DFT results

We ran DFT (r2SCAN) on Pd substituting for Si in 4H-carborundum (4H polytype, hexagonal (h) Si site, charge +2) and found that its Pd off-site displacement Δr is 0.02 Å.